Relaxed structures from a DFT study of these cases:
- an O vacancy with added H near the interface of amorphous HfO2 on amorphous Al2O3
- an O vacancy near the interface of amorphous HfO2 on amorphous Al2O3

They can include metastable forms and reference structures, such as a clean host or a free molecule. Learned potentials proposed many of the starting structures, and made any amorphous part.

A periodic cell (Al52HHf40O157, charge +1), relaxed in r2SCAN:
250
Lattice="11 0 0 0 11 0 0 0 23.3476" pbc="T T T"
Al 3.325 7.152 0.038
O 0.756 4.492 0.146
Hf 0.061 6.529 0.277
Hf 1.214 9.472 0.302
Hf 4.698 2.237 0.433
O 9.669 3.068 0.501
O 3.773 5.439 0.545
O 2.449 0.135 0.558
O 7.093 7.24 0.623
Hf 8.171 1.824 0.791
Hf 4.489 9.981 1.038
Hf 8.044 8.924 1.064
O 1.784 7.611 1.188
O 10.018 8.186 1.156
O 4.413 7.824 1.37
O 8.595 10.969 1.473
O 7.48 4.967 1.581
O 0.967 1.896 1.664
Hf 5.376 5.783 1.83
O 6.31 9.815 1.795
O 5.066 3.712 1.944
O 4.416 1.08 2.023
O 10.179 5.582 2.011
Hf 0.037 3.714 2.12
O 0.854 9.911 2.296
O 7.059 1.759 2.609
Hf 2.32 0.695 2.752
O 3.435 9.883 2.817
O 1.677 4.376 2.916
Hf 2.868 7.942 3.117
Hf 10.612 8.468 3.131
O 8.421 9.045 3.157
Hf 8.461 5.268 3.316
O 3.894 6.247 3.327
Hf 7.383 10.893 3.347
O 9.542 3.465 3.539
O 6.592 6.442 3.49
Hf 5.282 2.578 3.645
O 1.095 7.284 3.629
O 3.428 1.862 4.097
O 9.409 6.995 4.138
O 7.092 3.982 4.348
O 1.235 0.83 4.431
O 8.935 0.556 4.494
Hf 2.621 4.976 4.484
O 4.544 4.198 4.563
Hf 7.449 7.934 4.711
O 6.301 9.731 4.664
O 10.726 9.205 4.988
Hf 8.375 2.514 5.062
O 6.436 1.564 5.172
O 3.153 8.197 5.243
Hf 10.734 0.144 5.502
O 1.79 3.463 5.511
Hf 5.794 5.523 5.559
O 7.796 6.063 5.722
O 1.367 6.042 5.819
O 5.724 7.546 5.829
O 4.145 0.254 6.02
Hf 4.676 9.323 5.989
Hf 2.593 1.624 6.079
O 10.084 5.145 6.148
Hf 10.456 7.229 6.059
O 10.253 2.092 6.174
O 8.539 8.646 6.204
O 3.898 5.573 6.613
O 1.4 0.046 6.836
O 4.262 2.802 6.85
O 8.119 3.209 6.913
Hf 0.664 4.215 7.011
Hf 2.631 7.114 7.116
Hf 5.608 1.29 7.211
O 0.878 8.235 7.241
O 9.884 10.658 7.421
O 6.329 5.046 7.482
Hf 8.438 5.145 7.513
O 7.685 0.867 7.598
Hf 7.928 9.873 7.604
O 5.867 10.112 7.594
O 1.59 2.499 7.817
O 3.68 8.738 7.832
O 9.562 6.993 7.857
Hf 9.417 1.848 8.095
Hf 4.676 4.222 8.323
O 1.538 5.614 8.276
O 10.102 3.864 8.412
Hf 0.636 9.957 8.368
O 3.86 0.846 8.596
O 5.872 2.598 8.831
O 10.997 0.856 9.366
O 4.083 6.018 9.365
O 8.425 9.288 9.382
Hf 4.313 10.011 9.397
Hf 2.199 1.735 9.604
O 3.191 3.593 9.602
O 8.402 5.528 9.553
O 2.131 10.388 9.728
Hf 9.479 7.37 9.89
O 0.095 8.672 9.906
O 8.858 2.248 9.997
O 5.781 8.481 9.981
Hf 2.136 5.337 10.139
O 5.931 0.048 10.276
O 0.842 3.81 10.511
Hf 9.597 4.116 10.544
O 2.304 7.301 10.621
Hf 5.575 2.045 10.793
Hf 4.522 7.263 10.908
O 5.463 4.043 11.024
O 10.584 6.062 11.011
Hf 7.249 9.669 11.055
O 3.72 1.524 11.197
O 3.742 9.181 11.233
Hf 10.189 0.907 11.299
Hf 1.601 9.058 11.398
O 8.371 7.908 11.469
O 1.302 1.485 11.581
O 8.267 0.296 11.752
O 8.245 4.465 12.037
O 10.208 2.765 12.109
Al 6.528 4.824 12.1
O 3.287 5.629 12.132
O 6.115 6.563 12.061
O 10.962 10.166 12.091
Al 0.917 3.246 12.208
H 3.842 4.857 12.331
Al 2.758 1.241 12.705
O 6.457 2.032 12.653
Al 10.841 6.405 12.819
Al 7.511 7.371 12.971
O 6.845 9.133 12.984
O 0.671 4.81 13.125
O 2.122 10.425 13.177
Al 8.094 1.338 13.32
O 2.293 2.948 13.342
O 4.218 0.647 13.643
O 9.04 6.361 13.564
O 9.808 0.755 13.667
Al 2.782 6.506 13.743
O 6.599 4.607 13.876
O 3.555 8.14 13.905
Al 0.307 10.681 13.864
Al 8.392 4.568 13.972
Al 5.615 1.545 14.159
Al 3.578 10.004 14.234
O 8.624 2.821 14.274
O 7.006 0.478 14.532
O 4.389 5.836 14.489
Al 1.512 4.054 14.701
O 6.75 7.323 14.732
Al 6.831 9.712 14.666
O 0.877 1.207 14.84
Al 10.206 2.12 14.898
Al 4.92 7.529 15.004
Al 5.413 4.587 15.153
O 1.98 5.772 15.154
O 5.152 9.479 15.249
O 10.82 9.649 15.213
O 5.229 2.788 15.382
O 10.827 3.797 15.356
O 8.225 9.17 15.614
O 8.427 5.197 15.799
O 3.038 10.755 15.763
Al 8.222 7.278 15.866
Al 2.181 1.306 16.036
O 2.4 3.156 15.998
O 9.993 7.064 16.207
O 9.659 1.202 16.313
Al 10.244 5.175 16.446
Al 9.328 10.401 16.351
Al 0.067 8.441 16.487
O 4.316 7.33 16.662
O 5.852 4.879 16.891
Al 2.265 6.228 16.873
Al 4.328 10.273 16.99
Al 5.513 2.367 17.153
O 1.628 7.902 17.16
O 5.29 0.695 17.307
Al 7.642 4.653 17.336
O 7.25 2.834 17.361
O 0.712 5.488 17.389
O 7.373 7.136 17.473
Al 8.526 1.646 17.558
O 10.355 9.673 17.629
O 8.023 10.968 17.605
O 2.481 1.509 17.748
Al 2.539 3.349 17.792
Al 5.627 7.593 17.799
O 9.571 4.36 17.939
O 3.193 5.148 17.94
O 5.536 9.314 17.996
O 2.966 10.041 18.207
O 4.416 3.133 18.413
Al 4.913 4.953 18.468
Al 2.116 8.636 18.699
Al 6.871 10.237 18.678
O 1.161 3.514 18.956
O 9.141 2.035 19.137
Al 0.151 5.023 19.052
O 7.609 5.11 19.082
O 5.33 6.568 19.176
Al 10.693 10.348 19.232
Al 2.691 0.479 19.254
Al 8.017 6.955 19.264
O 9.734 6.859 19.525
O 7.659 8.844 19.486
O 0.86 0.6 19.562
Al 8.808 3.819 19.588
O 0.679 8.963 19.689
O 1.117 6.224 19.997
O 3.061 7.892 19.955
O 6.704 0.412 20.085
Al 1 2.273 20.198
O 2.754 1.969 20.288
O 5.352 4.418 20.279
Al 3.977 3.189 20.398
O 9.45 10.758 20.388
Al 8.266 1.258 20.524
O 10.253 4.217 20.549
Al 0.011 7.534 20.477
O 3.779 10.622 20.547
Al 2.696 6.287 20.8
O 7.831 3.019 20.864
Al 5.735 6.083 20.982
O 7.281 6.97 21.01
O 2.99 4.51 21.147
Al 3.996 8.866 21.143
Al 7.267 8.712 21.194
Al 5.29 0.275 21.259
O 5.065 2.219 21.439
O 5.681 9.359 21.514
Al 6.381 3.476 21.646
O 4.337 6.953 21.731
O 0.488 2.403 21.909
Al 9.563 10.618 22.131
O 0.1 8.085 22.195
O 8.49 0.996 22.307
Al 10.389 3.865 22.34
O 6.398 5.085 22.416
O 8.403 9.297 22.432
O 1.953 6.336 22.456
O 9.459 5.548 22.729
O 3.141 8.959 22.788
Al 2.517 4.546 22.919
O 0.111 10.951 22.867
O 5.168 0.342 23.047
Al 1.353 1.524 23.274
O 6.62 2.706 23.302
O 2.832 2.776 23.253
Al 7.784 5.729 23.316

A periodic cell (Al52HHf40O157, charge +1), relaxed in r2SCAN:
250
Lattice="11 0 0 0 11 0 0 0 23.3476" pbc="T T T"
Al 3.322 7.155 0.014
O 0.768 4.512 0.15
Hf 0.065 6.55 0.235
Hf 1.209 9.498 0.345
Hf 4.708 2.293 0.443
O 2.435 0.165 0.542
O 9.684 3.079 0.515
O 3.767 5.45 0.534
O 7.134 7.255 0.621
Hf 8.185 1.842 0.809
Hf 4.537 9.983 0.967
O 10.083 8.235 1.15
Hf 8.09 8.931 1.092
O 1.758 7.597 1.168
O 4.438 7.824 1.322
O 8.611 10.978 1.48
O 7.498 4.972 1.581
O 1 1.931 1.683
Hf 5.376 5.818 1.84
O 6.335 9.815 1.8
O 4.423 1.161 2.021
O 5.083 3.76 1.955
O 10.214 5.655 2.022
Hf 0.09 3.767 2.145
O 0.918 9.833 2.368
O 7.086 1.767 2.633
O 3.47 9.936 2.653
Hf 2.363 0.718 2.757
O 1.67 4.39 3.036
Hf 2.915 7.995 3.047
Hf 10.696 8.287 3.144
O 8.467 9.019 3.168
Hf 8.448 5.259 3.32
O 3.931 6.285 3.323
Hf 7.412 10.887 3.35
O 9.558 3.479 3.529
O 6.617 6.461 3.491
Hf 5.289 2.635 3.658
O 1.221 7.136 3.705
O 3.481 1.829 4.146
O 9.434 6.949 4.195
O 7.1 3.977 4.343
O 1.261 0.857 4.444
O 8.97 0.551 4.495
O 4.507 4.228 4.607
Hf 2.596 5.177 4.585
Hf 7.474 7.928 4.73
O 6.375 9.761 4.724
O 3.213 8.539 4.938
Hf 8.4 2.511 5.043
O 10.798 9.137 4.968
O 6.448 1.581 5.167
Hf 10.771 0.091 5.472
O 1.895 3.537 5.579
Hf 5.718 5.555 5.624
O 7.745 6.06 5.771
O 5.758 7.593 5.856
Hf 4.648 9.297 5.966
O 4.173 0.277 6.098
Hf 2.615 1.647 6.095
O 10.055 5.092 6.139
O 1.328 6.064 6.063
Hf 10.518 7.193 6.1
O 10.289 2.075 6.176
O 8.597 8.615 6.214
O 3.809 5.877 6.443
O 1.42 0.033 6.834
O 8.104 3.173 6.909
O 4.331 2.825 6.999
Hf 0.64 4.164 7.031
Hf 5.667 1.268 7.151
O 0.919 8.215 7.33
O 9.909 10.62 7.418
O 7.738 0.823 7.5
O 6.257 5.003 7.517
Hf 8.411 5.11 7.486
Hf 2.574 6.957 7.623
Hf 7.926 9.838 7.57
O 5.864 10.144 7.704
O 1.589 2.455 7.844
O 3.693 8.708 7.779
O 9.579 6.934 7.867
Hf 9.441 1.799 8.067
O 10.063 3.813 8.421
O 1.458 5.418 8.447
Hf 0.663 9.948 8.357
Hf 4.864 4.019 8.611
O 3.839 0.83 8.691
O 5.994 2.345 8.927
O 4.084 5.908 9.25
Hf 4.275 9.965 9.299
O 0.022 0.822 9.386
O 8.369 9.236 9.361
O 8.359 5.486 9.543
Hf 2.163 1.723 9.65
O 3.155 3.568 9.696
O 2.149 10.295 9.766
Hf 9.43 7.314 9.867
O 10.989 8.685 9.917
O 8.887 2.158 9.997
O 2.348 7.414 10.041
O 5.734 8.453 10.01
Hf 2.108 5.265 10.326
O 0.808 3.708 10.531
Hf 9.575 4.058 10.518
O 5.763 10.912 10.492
O 5.578 3.99 10.779
Hf 4.553 7.066 10.808
Hf 5.546 1.892 10.873
O 10.588 5.993 10.937
Hf 7.239 9.607 11.056
Hf 10.15 0.886 11.297
O 3.663 1.533 11.279
Hf 1.424 8.948 11.373
O 3.683 9.02 11.367
O 8.349 7.862 11.476
O 1.241 1.42 11.638
O 8.202 0.28 11.759
O 8.221 4.391 12.013
Al 6.5 4.718 12.049
O 3.228 5.941 12.028
O 6.129 6.464 12.002
H 4.235 9.528 11.975
O 10.158 2.733 12.136
O 10.913 10.105 12.099
Al 0.866 3.189 12.239
O 6.403 2.061 12.701
Al 10.806 6.397 12.742
Al 2.694 1.203 12.761
Al 7.477 7.299 12.961
O 6.772 9.074 12.974
O 0.694 4.826 13.054
O 2.08 10.38 13.212
Al 8.068 1.32 13.334
O 2.235 2.911 13.374
O 9.029 6.301 13.519
O 4.194 0.576 13.657
O 9.784 0.726 13.663
Al 2.931 6.458 13.702
O 6.584 4.577 13.839
Al 8.378 4.538 13.946
Al 0.282 10.654 13.873
O 3.518 8.15 14.009
Al 5.572 1.506 14.201
O 8.593 2.794 14.289
Al 3.502 9.976 14.334
O 6.978 0.445 14.516
O 4.441 5.853 14.515
Al 1.507 4.073 14.679
O 6.745 7.313 14.735
Al 6.809 9.678 14.659
O 0.851 1.183 14.856
Al 10.189 2.107 14.891
Al 5.434 4.575 15.145
O 1.998 5.794 15.086
Al 4.917 7.546 15.06
O 10.798 9.63 15.221
O 10.804 3.811 15.293
O 5.143 9.478 15.301
O 5.204 2.785 15.384
O 8.209 9.166 15.61
O 8.405 5.193 15.787
O 3.008 10.775 15.818
Al 8.2 7.283 15.885
O 2.359 3.169 16.001
Al 2.141 1.324 16.064
O 9.972 7.061 16.201
O 9.642 1.197 16.312
Al 10.227 5.171 16.419
Al 9.31 10.395 16.356
Al 0.047 8.435 16.504
O 4.315 7.339 16.707
Al 2.264 6.236 16.832
O 5.856 4.866 16.889
Al 4.326 10.295 17.031
O 1.621 7.905 17.149
Al 5.502 2.39 17.161
O 5.279 0.721 17.286
Al 7.647 4.637 17.334
O 0.711 5.481 17.338
O 7.246 2.828 17.36
O 7.358 7.165 17.487
Al 8.517 1.64 17.566
O 10.339 9.676 17.638
O 8.012 10.962 17.61
O 2.472 1.531 17.765
Al 2.531 3.37 17.791
Al 5.621 7.623 17.839
O 9.573 4.351 17.916
O 3.192 5.161 17.908
O 5.53 9.343 18.047
O 2.957 10.057 18.227
O 4.405 3.151 18.418
Al 4.908 4.969 18.462
Al 2.114 8.639 18.691
Al 6.894 10.233 18.717
O 1.159 3.536 18.951
Al 0.15 5.044 19.027
O 9.14 2.039 19.137
O 7.622 5.114 19.072
O 5.329 6.573 19.188
Al 10.693 10.363 19.239
Al 2.683 0.497 19.274
Al 8.021 6.954 19.272
O 9.747 6.843 19.49
O 7.668 8.842 19.519
O 0.854 0.621 19.571
Al 8.822 3.826 19.588
O 0.678 8.973 19.675
O 1.134 6.248 19.949
O 3.072 7.913 19.946
O 6.715 0.424 20.094
Al 0.996 2.3 20.204
O 2.75 1.989 20.298
O 5.366 4.427 20.273
Al 3.984 3.202 20.394
O 9.451 10.768 20.396
Al 8.277 1.272 20.539
O 10.27 4.224 20.543
Al 0.012 7.539 20.453
O 3.794 10.645 20.55
Al 2.703 6.304 20.776
O 7.848 3.035 20.869
Al 5.734 6.085 20.99
O 7.286 6.965 21.014
O 2.997 4.53 21.124
Al 3.993 8.888 21.144
Al 7.264 8.705 21.23
Al 5.299 0.31 21.263
O 5.08 2.239 21.423
Al 6.394 3.488 21.648
O 5.679 9.372 21.552
O 4.338 6.967 21.722
O 0.487 2.414 21.917
Al 9.558 10.624 22.143
O 0.072 8.079 22.16
O 8.493 1.009 22.317
Al 10.386 3.87 22.352
O 6.393 5.095 22.423
O 1.951 6.349 22.423
O 8.406 9.304 22.446
O 9.457 5.538 22.721
O 3.127 8.967 22.78
Al 2.521 4.564 22.901
O 0.094 10.952 22.896
O 5.193 0.4 23.044
O 2.84 2.802 23.236
Al 1.363 1.554 23.287
O 6.638 2.727 23.305
Al 7.789 5.731 23.32

A periodic cell (Al52HHf40O157, charge +3), relaxed in HSE06:
250
Lattice="11 0 0 0 11 0 0 0 23.3476" pbc="T T T"
Al 3.309 7.147 0.054
O 0.742 4.502 0.166
Hf 0.031 6.534 0.279
Hf 1.181 9.486 0.307
Hf 4.696 2.243 0.418
O 2.41 0.155 0.531
O 9.663 3.064 0.516
O 3.753 5.448 0.565
O 7.047 7.23 0.624
Hf 8.167 1.814 0.771
Hf 8.003 8.919 1.033
Hf 4.472 9.975 1.009
O 9.96 8.175 1.157
O 1.677 7.614 1.253
O 4.382 7.819 1.379
O 8.557 10.956 1.46
O 7.457 4.984 1.583
O 0.967 1.925 1.663
Hf 5.361 5.822 1.842
O 6.289 9.808 1.783
O 5.056 3.728 1.939
O 4.406 1.086 2.004
O 10.165 5.599 2.025
Hf 0.041 3.739 2.131
O 0.791 9.924 2.306
O 7.051 1.761 2.597
Hf 2.323 0.715 2.71
O 3.357 9.891 2.699
O 1.639 4.421 2.989
Hf 2.809 7.972 3.128
Hf 10.548 8.495 3.107
O 8.414 9.05 3.146
Hf 8.442 5.285 3.299
O 3.85 6.273 3.339
Hf 7.359 10.884 3.314
O 9.53 3.486 3.537
O 6.575 6.442 3.505
Hf 5.297 2.607 3.608
O 1.006 7.319 3.849
O 3.442 1.876 4.069
O 9.396 7.015 4.166
O 7.088 3.981 4.339
O 8.94 0.589 4.448
O 1.24 0.846 4.4
Hf 2.667 4.993 4.514
O 4.554 4.218 4.579
O 6.257 9.721 4.601
Hf 7.456 7.95 4.721
Hf 8.382 2.528 5.022
O 10.669 9.216 5.019
O 3.192 8.407 5.051
O 6.451 1.583 5.154
Hf 10.717 0.172 5.43
O 1.829 3.458 5.517
Hf 5.801 5.53 5.583
O 7.794 6.059 5.707
O 5.722 7.533 5.835
Hf 10.809 7.165 5.868
Hf 4.668 9.285 5.938
O 4.179 0.257 5.995
Hf 2.627 1.61 5.998
O 1.552 6.016 6.009
O 10.197 5.138 6.09
O 10.293 2.085 6.184
O 8.364 8.779 6.231
O 3.959 5.576 6.736
O 1.413 0.07 6.773
O 4.28 2.802 6.853
O 8.216 3.247 6.884
Hf 0.719 4.172 7.016
Hf 5.63 1.287 7.115
O 1.052 8.219 7.237
Hf 8.517 5.192 7.401
O 9.898 10.694 7.437
O 7.709 0.918 7.538
O 6.384 4.993 7.491
Hf 2.69 6.966 7.61
Hf 7.907 9.934 7.646
O 5.868 10.16 7.623
O 9.694 7.032 7.711
O 1.659 2.473 7.819
O 3.787 8.692 7.858
Hf 9.433 1.867 8.061
Hf 0.647 9.956 8.209
Hf 4.748 4.178 8.322
O 10.176 3.833 8.436
O 1.522 5.441 8.428
O 3.862 0.805 8.539
O 5.888 2.521 8.808
Hf 4.415 10.013 9.323
O 0.037 0.914 9.424
O 4.118 5.945 9.357
O 8.419 9.222 9.413
Hf 2.299 1.693 9.517
O 8.495 5.547 9.454
O 3.209 3.549 9.722
Hf 9.479 7.414 9.673
O 2.13 10.39 9.669
O 0.041 8.761 9.791
O 8.818 2.292 10.009
O 2.293 7.408 9.985
O 5.82 8.463 10.028
O 6.066 0.001 10.228
Hf 2.223 5.282 10.291
Hf 9.643 4.11 10.45
O 0.757 3.983 10.688
Hf 5.745 2.001 10.764
Hf 4.457 7.263 10.859
O 5.705 3.993 10.967
O 10.496 6.281 11.041
O 3.891 1.325 11.103
Hf 1.612 9.072 11.091
Hf 7.256 9.593 11.068
O 3.702 9.146 11.174
Hf 10.175 0.863 11.303
O 8.326 7.717 11.523
O 1.488 1.528 11.695
O 8.305 0.232 11.756
O 0.043 10.126 12.038
O 10.204 2.735 12.086
O 8.333 4.867 12.072
O 3.008 6.148 12.054
Al 0.903 3.128 12.22
Al 6.53 4.869 12.161
O 5.912 6.55 12.151
Al 9.352 6.41 12.398
Al 2.938 0.786 12.466
O 6.5 1.955 12.691
O 6.661 9.218 12.991
Al 7.05 7.501 13.139
O 2.169 10.261 13.11
Al 8.103 1.22 13.373
O 1.939 3.833 13.353
O 10.231 5.22 13.498
O 9.858 0.693 13.646
O 4.193 0.586 13.681
Al 2.983 6.269 13.789
Al 0.352 10.641 13.843
O 6.698 4.586 13.907
O 8.543 6.952 13.878
Al 8.514 4.467 14.091
H 10.761 5.694 14.143
O 3.394 8.04 14.082
Al 5.621 1.474 14.181
O 8.672 2.726 14.254
Al 3.497 9.906 14.337
O 6.992 0.4 14.577
O 4.438 5.748 14.601
O 0.955 1.247 14.743
Al 6.721 9.637 14.777
Al 10.258 2.067 14.902
O 6.465 7.527 14.888
Al 1.531 4.077 15.014
O 1.899 5.842 15.139
Al 5.502 4.51 15.192
Al 4.728 7.536 15.182
O 10.9 9.575 15.156
O 5.01 9.505 15.334
O 5.281 2.736 15.383
O 10.857 3.734 15.473
O 8.208 9.173 15.628
Al 8.247 7.284 15.736
O 8.471 5.135 15.807
O 2.939 10.722 15.8
Al 2.173 1.284 16.062
O 2.515 3.105 16.05
O 10.013 7.038 16.196
O 9.681 1.164 16.305
Al 9.273 10.388 16.389
Al 10.243 5.185 16.528
Al 0.067 8.431 16.499
O 4.187 7.266 16.81
O 5.857 4.85 16.915
Al 2.313 6.268 16.933
Al 4.284 10.281 17.029
Al 5.548 2.349 17.182
O 1.604 7.905 17.205
O 5.285 0.679 17.312
O 7.282 2.849 17.359
Al 7.641 4.711 17.376
O 0.754 5.465 17.392
O 7.39 7.042 17.42
Al 8.553 1.66 17.561
O 10.358 9.684 17.607
O 8.01 10.99 17.611
O 2.447 1.474 17.772
Al 5.649 7.556 17.817
Al 2.584 3.299 17.871
O 5.538 9.284 17.936
O 9.582 4.397 17.993
O 3.194 5.101 17.965
O 2.962 10.035 18.249
O 4.436 3.099 18.423
Al 4.911 4.925 18.499
Al 2.099 8.636 18.735
Al 6.837 10.239 18.659
O 1.155 3.497 18.962
O 9.158 2.033 19.14
Al 0.169 5.008 19.08
O 7.601 5.097 19.125
O 5.346 6.547 19.188
Al 10.679 10.346 19.233
Al 2.663 0.468 19.297
Al 8.008 6.939 19.273
O 7.601 8.817 19.444
O 9.72 6.873 19.537
O 0.84 0.594 19.596
Al 8.81 3.815 19.613
O 0.654 8.964 19.696
O 1.107 6.228 20.014
O 3.044 7.888 19.98
O 6.68 0.396 20.073
Al 0.973 2.273 20.216
O 2.737 1.983 20.283
O 5.319 4.414 20.293
O 9.413 10.733 20.367
Al 8.249 1.244 20.508
Al 3.952 3.198 20.455
Al 10.993 7.536 20.491
O 10.257 4.203 20.57
O 3.748 10.621 20.578
O 7.808 2.994 20.843
Al 2.68 6.293 20.832
Al 5.727 6.082 20.995
O 7.268 6.977 21.015
O 2.964 4.521 21.175
Al 7.238 8.716 21.165
Al 3.972 8.86 21.166
Al 5.274 0.267 21.259
O 5.051 2.22 21.454
O 5.656 9.357 21.511
Al 6.378 3.469 21.642
O 4.321 6.951 21.744
O 0.479 2.406 21.925
Al 9.538 10.604 22.113
O 0.079 8.088 22.205
O 8.482 0.991 22.288
Al 10.378 3.863 22.363
O 6.397 5.076 22.4
O 8.367 9.294 22.411
O 1.934 6.353 22.486
O 9.438 5.536 22.739
O 3.109 8.944 22.813
Al 2.503 4.557 22.945
O 0.072 10.937 22.866
O 5.157 0.347 23.039
Al 1.344 1.549 23.277
O 6.618 2.707 23.297
O 2.828 2.79 23.256
Al 7.762 5.727 23.316
